{"formula": "Sn-substituted perovskite SrHfO3 (6 Sn on Hf sites per 8 formula units)", "case": "one quasi-random cell, stress-free, space group P-1", "xc": "r2SCAN+rVV10", "remark": "not checked against measurements", "O character of the VBM": 0.95, "O contribution to the conduction band minimum": 0.43, "Sn contribution to the conduction band minimum": 0.40, "Hf contribution to the conduction band minimum": 0.12, "Sr contribution to the conduction band minimum": 0.05}
{"formula": "layered perovskite Sr4Ti3O10 (Ruddlesden-Popper type) with Pb occupying 4 of the Sr sites in every 2 formula units", "case": "lowest arrangement found, stress-free, space group P1", "xc": "r2SCAN+rVV10", "remark": "not checked against measurements; its symmetry isn't settled", "O character of the VBM": 0.76, "Pb character of the VBM": 0.22, "Ti contribution to the conduction band minimum": 0.90, "O contribution to the conduction band minimum": 0.08}
{"formula": "(111)-oriented CaTiO3/CaHfO3 perovskite superlattice", "case": "1 and 1 cation planes in turn, stress-free, space group P21/c", "xc": "r2SCAN+rVV10", "remark": "not checked against measurements", "O character of the VBM": 0.95, "Ti contribution to the conduction band minimum": 0.78, "Hf contribution to the conduction band minimum": 0.14, "O contribution to the conduction band minimum": 0.06}